- AlSb (space group F-43m), H on Sb's site, neutral, H relaxed off the site, like an interstitial beside a vacancy, 1e20 defects/cm³: PBEsol (partly with r2SCAN force constants) + T-matrix and Boltzmann transport (remark: the same calculation in r2SCAN missed its lab check; rough, as an atom is too loosely held to be harmonic) k<sub>L</sub> (T = 200 K) 8.41 W m⁻¹ K⁻¹, k<sub>L</sub> (T = 400 K) 5.96 W m⁻¹ K⁻¹, k<sub>L</sub> (T = 600 K) 4.69 W m⁻¹ K⁻¹